{"formula": "(101)-oriented Rh3Ir4 surface", "sg": "I4/mmm", "case": "8.0 Å film", "xc": "vdW-DF2", "density of states within about 0.2 eV of the Fermi energy [states/eV per atom]": 1.431}
{"formula": "CaGe3", "case": "(101)-oriented film, about 13 Å thick, with Si for the outermost Ge", "xc": "DFT (PBEsol)", "mean nearest-neighbour (NN) spacing [Å]": 2.660, "thickness excluding van der Waals radii [Å]": 11.42, "shortest interatomic distance between a substituted site and the remainder of the film [Å]": 2.469}